DFT results

compound & space group & theory & result \\
\hline
RhPd2 & Immm & r²SCAN & width of hyperbolic range 0.00 eV; mean interband ε2 from 800 to 2500 nm 65 \\
PdCdCl4 & P21/c, monoclinic & r2SCAN+rVV10 & nearest neighbours (Pd–Cl) 2.32 Å; nearest neighbours (Cd–Cl) 2.58 Å \\
Sn4CuIrLa2 & Amm2, orthorhombic & r²SCAN & mean Bader basin volume (La) 24.3 Å³; mean Bader basin volume (Ir) 25.9 Å³; mean Bader basin volume (Cu) 17.3 Å³; mean Bader basin volume (Sn) 26.7 Å³ \\
Rh6CrV & P-6m2, hexagonal & r2SCAN+SOC & magnetic anisotropy constant 0.24 MJ/m³; magnetic anisotropy energy 0.16 meV per magnetic atom \\
CuNa5O2S & P4/mmm, tetragonal & r2SCAN shifted to the HSE06 gap & refractive index at long wavelengths 1.74; electronic permittivity 3.03; refractive index at 589 nm 1.80; birefringence at long wavelengths 0.010; birefringence at 589 nm 0.004; Abbe number 18 \\
TcSrPH & P4/nmm, tetragonal & r²SCAN & nearest neighbours (Tc–P) 2.39 Å; nearest neighbours (Sr–H) 2.43 Å \\
Ga2InMg8 & P-1, triclinic & r²SCAN & electrons per atom (filled shells, Ga 4p) 3.4; band centre from the Fermi level (filled shells, Ga 4p) -2.65 eV \\
U3CaBa4O12 & C2/m, monoclinic & HSE & sizes of the largest moments within atomic spheres (U) 1.58 μB \\
Ga2Rh3Ni & P4/mmm, tetragonal & r²SCAN & unscreened plasma energy of free electrons 4.23 eV; least unscreened plasma energy over polarisations 3.75 eV; lowest plasmon 19.24 eV; plasmonic quality −ε1/ε2 at 633 nm 0.03; sunlight absorbed by an opaque piece 42 %; daylight through a 10 nm film 17 % \\
TaNd3O7 & C2221, orthorhombic & r²SCAN & electrons per atom (filled shells, Nd 5d) 1.2; band centre from the valence band top (filled shells, Nd 5d) -2.28 eV; electrons per atom (filled shells, Ta 5d) 2.3; band centre from the valence band top (filled shells, Ta 5d) -3.69 eV; electrons per atom (filled shells, O 2p) 4.9; band centre from the valence band top (filled shells, O 2p) -1.90 eV \\
Rh2AlNa2O6 & C2/m, monoclinic & r²SCAN & energy above hull 24 meV/atom; cohesive energy 4.83 eV/atom; density 5.08 g/cm³ \\
Sr2Au6ZnSi & R-3m & r²SCAN & permittivity at 633 nm (ε1) -9.0; permittivity at 633 nm (ε2) 15 \\
CaWO4 & P21/c & r²SCAN & electron mass (along c) 0.30 m_e; electron mass (along b) 0.54 m_e \\
Mn2SrTl3Cl9 & P-3m1, trigonal & r2SCAN+U+rVV10 shifted to the HSE06 gap & refractive index at long wavelengths 1.87; electronic permittivity 3.49; refractive index at 589 nm 1.91; birefringence at long wavelengths 0.001; birefringence at 589 nm 0.001; Abbe number 30 \\
Pt5Pd2Co2 & P-1, triclinic & r²SCAN & volume 14.5 Å³ per atom \\
beta-CuAgPO4 & - & r²SCAN & net magnetic moment 0.00 μB per atom \\